Computed values

Q: What does r2SCAN+rVV10 give for tricarbonyl(trimethylenemethane)ruthenium adsorbed on a full inhibitor layer of butylsilane (bound by SiH3(nBu) → SiC4H10* + H2; 6.3 per nm²) on bare Ru(0001) slab (1.57 nm² cell) (remark: not checked against measurements; the reference layer relaxed to a lower form)?
A: The ΔE<sub>ads</sub> for the molecularly adsorbed state (negative = stable) is -0.39 eV.

Q: What does r2SCAN+rVV10 give for the reaction O-H* + Mo(PhEt)2 → O-Mo(PhEt)(PhEt·H)* (Mo(PhEt)2 = bis(ethylbenzene)molybdenum) on amorphous MoO<sub>3</sub>, OH coverage 4.1 nm⁻² (native MoOx model) (1.46 nm² cell) (remark: not checked against measurements; one patch of a glass that a learned potential made; other bonds change too)?
A: The ΔE<sub>r</sub> for forming the adsorbed products from the non-interacting reactants is -1.65 eV.

Q: What does r2SCAN+rVV10 give for the reaction [C4H11O3Si]* + Ru(tmm)(CO)3 → [C4H11O3Si]Ru(tmm)(CO)2* + CO (Ru(tmm)(CO)3 = tricarbonyl(trimethylenemethane)ruthenium) at a full inhibitor layer of butyltrihydroxysilane (bound by Si(nBu)(OH)3 → SiC4H11O3* + ½ H2; 5.4 per nm²) on bare Cu(111) slab (1.48 nm² cell) (remark: not checked against measurements; from a constrained structure, not a true saddle; the reference layer relaxed to a lower form)?
A: The saddle-point energy relative to the isolated reactants is 6.06 eV and the E<sub>TS</sub> − E<sub>IS</sub>, with the adsorbed state as initial state (IS) is 6.43 eV.

Q: What does transition-state theory on rev-vdW-DF2//r2SCAN+rVV10 give for the reaction C4H9S* + NH3 → BuSH + NH2* at a full inhibitor layer of butanethiol (bound by BuSH → C4H9S* + ½ H2; 6.1 per nm²) on bare W(110) slab (1.48 nm² cell, gas at 10 Pa) (remark: r2SCAN+rVV10 missed its lab check on layers' densities and losses)?
A: The log10(k_−1/s⁻¹) for the reverse step at 250 °C is 7.3, the k<sub>B</sub> T² d ln k<sub>des</sub>/dT for the gaseous product at 250 °C is 0.92 eV, the log10[k<sub>des</sub>(product) (s⁻¹)] at 250 °C is 9.7 and the log10 of the reactive uptake coefficient at 250 °C is -15.4.

Q: What does transition-state theory on HSE06-D3(BJ)//r2SCAN+rVV10 give for the reaction Si-H* + RuCp2 → Si-Ru(C5H5)* + CpH (with further changes of bonds; RuCp2 = bis(cyclopentadienyl)ruthenium) on (2×1)-reconstructed Si(100) with each dimer capped by one OH and one H (OH groups all on the same side of the row) (1.18 nm² cell, gas at 10 Pa) (remark: r2SCAN+rVV10 missed its lab check on sticking probabilities; other bonds change too)?
A: The lg(r<sub>net</sub> / s⁻¹) per site, competing pathways excluded, T = 150 °C is -19.1, the lg(r<sub>net</sub> / s⁻¹) per site, competing pathways excluded, T = 250 °C is -15.3, the lg(r<sub>net</sub> / s⁻¹) per site, competing pathways excluded, T = 350 °C is -12.7 and the lg(r<sub>net</sub> / s⁻¹) per site, competing pathways excluded, T = 450 °C is -10.8.

Q: What does rev-vdW-DF2//r2SCAN+rVV10 give for the reaction [C4H9S]* + Hf(NMe2)4 → NMe2* + [C4H9S]Hf(NMe2)3 (Hf(NMe2)4 = tetrakis(dimethylamido)hafnium) at a full inhibitor layer of butanethiol (bound by BuSH + OH* → C4H9S* + H2O; 5.8 per nm²) on hydroxylated hexagonal La2O3(0001), with 10.0 OH per nm² (1.20 nm² cell) (remark: not checked against measurements; from a constrained structure, not a true saddle; the slab has a lower form; the surface has many forms, and lower ones may exist)?
A: The saddle-point energy relative to the isolated reactants is 9.44 eV and the E<sub>TS</sub> − E<sub>IS</sub>, with the adsorbed state as initial state (IS) is 9.98 eV.

Task: estimate the RPBE//r2SCAN+rVV10 result for H2O adsorbed on a full inhibitor layer of butanal (bound by butanal → C4H7O* + H*; 3.8 per nm²) on bare C54-phase TiSi<sub>2</sub>(001) (1.57 nm² cell) (remark: r2SCAN+rVV10 missed its lab check on layers' densities and losses; the slab has a lower form).
Answer: ΔE<sub>ads</sub> for the molecularly adsorbed state (negative = stable) -0.08 eV

Task: estimate the ωB97M-V//r2SCAN+rVV10 result for H2 adsorbed on amorphous Ta<sub>2</sub>O<sub>5</sub> at a coverage of 4.7 OH/nm² after conversion of one O-H* site to O-Mo(NᵗBu)₂(NMe₂)* by Mo(NᵗBu)₂(NMe₂)₂ with release of HNMe₂ (1.27 nm² cell) (remark: not checked against measurements; one patch of a glass that a learned potential made; the reference surface relaxed to a lower form; the slab has a lower form).
Answer: ΔE<sub>ads</sub> for the molecularly adsorbed state (negative = stable) -0.08 eV